Calculated properties

At the PBEsol+DMFT level, Al3 Co4 Ga1 Ge4 in I4mm, #107 shows a largest lasting magnetic moment of any d shell in the paramagnetic regime of 0.277 μB, an instantaneous d-shell moment (maximum over sites) of 1.355 μB and a ratio of the quasiparticle effective mass to the band mass of 1.471.